DFT results

orthorhombic In2Zn3Ge3N8 (Cmm2), v_In^0 (site 1 of 2), 32-atom cell by EV93 (remark: doubtful: the cell, or its vacuum, may be too small for this result) => density of states within about 0.4 eV of the Fermi level 0.155 states/eV per atom
Ga2TeSe2 (P1) by PET-OMat-S+D3(BJ) (machine-learned potential) => bulk modulus 32 GPa
orthorhombic Ni2La2Ca(100) (Cmmm), 8.3 Å film by MS-PBEl (remark: doubtful: the cells may differ in a second way, such as a distortion that only some of them made, so their differences needn't come from the stated change) => work function 2.17 eV
Ag3CuIn (Pnma), (100) surface, 10.5 Å film by r2SCAN+D3(BJ)-ATM (remark: doubtful: it includes the strain energy of another functional's geometry) => surface energy 1.30 J/m²
Zn3S2Se (P21), Al substituting for Zn (site 2 of 3), 1 in 12 by HSE06 hybrid DFT => substitution energy 1.59 eV
ZnCdSn2As4 (P1) by r2SCAN+rVV10 (remark: doubtful: it includes the strain energy of another functional's geometry) => formation energy -0.20 eV per atom
tetragonal Zn2AgY3(110) (P4/mmm), 10.0 Å film by rMS-RPBEl (remark: doubtful: it includes the strain energy of another functional's geometry) => surface energy 1.06 J/m²
monoclinic Al4ScLa (C2/m) by SG4 => density of states within about 0.4 eV of the Fermi level 0.598 states/eV per atom
cubic Zr7Te (Fm-3m), Br_Te, 1 in 4 by r2SCAN-L => density of states within about 0.4 eV of the Fermi level 1.233 states/eV per atom
tetragonal BiLa14Mg (P4/mmm), v_La^0 (site 1 of 5), 32-atom cell, from the pure elements by DFT (PBEsol) (remark: doubtful) => formation energy 1.42 eV
tetragonal W3Si4 (I4/mmm), Zn_Si (10-fold site), 12.5% Zn by AM05 => density of states within about 0.4 eV of the Fermi level 0.295 states/eV per atom
cubic VMn2Si (F-43m) by r2SCAN meta-GGA (remark: doubtful) => energy of mixing from Mn3Si and V3Si in the Fm-3m structure -18.56 meV/atom
monoclinic ordered Cd0.4Hg0.4Zn0.2S (Cm) by DFT (PBEsol) => volume 23.8 Å³ per atom
tetragonal ordered KNaS0.5Se0.5 (P4mm), I_S, 1 in 4 by HSE06 hybrid DFT => calculated widest gap near the Fermi level 2.742 eV, calculated gap between filled and empty levels 0.000 eV
VMoFe2 (P4/mmm), (110) surface, 3.9 Å film by r2SCAN meta-GGA (remark: doubtful) => surface energy 2.32 J/m²
Ti (P6/mmm) by PBEsol+DMFT => largest lasting moment of a d shell in the paramagnet 0.151 μB, largest instantaneous moment of a d shell 1.695 μB